Calculated properties

## In3Ga2AlP6 [Pm], at 6 GPa
PBEsol results
volume: 21.1 Å³ per atom

## C2H5F6N2Bi [P21/c]
PBE0 results
computed minimum direct band gap: 5.285 eV

## Cs2ScI5 [P4/mmm]
PET-OMAD-S (machine-learned potential) results
lowest zone-centre optic mode frequency (negative when imaginary): 17.62 cm-1

## Sr4Ti4O11 [Amm2]
LDA results
remark: doubtful: it includes the strain energy of another functional's geometry
E_f: -3.39 eV per atom